DFT results

We ran a collision-limit estimate on PBE0-D3(BJ) on the gas-phase reaction AlH2(SiMe3) → AlH2 + SiMe3 (remark: not checked against measurements) and found that its upper limit of log10 k∞ (k∞ in s⁻¹) at 200 °C is -12.6, its upper limit of log10 k∞ (k∞ in s⁻¹) at 300 °C is -7.4 and its upper limit of log10 k∞ (k∞ in s⁻¹) at 400 °C is -3.7.
We ran rev-vdW-DF2 on AlI<sub>2</sub>/NiAl(110) with mixed Al/Ni termination (remark: some starts fell apart, so it may be short-lived) and found that its shortest adsorbate-to-substrate Al–Ni bond distance is 2.42 Å, its shortest aluminum-aluminum bond from adsorbate to surface is 2.83 Å and its length of the Al–I bond in the adsorbed state is 2.57 Å.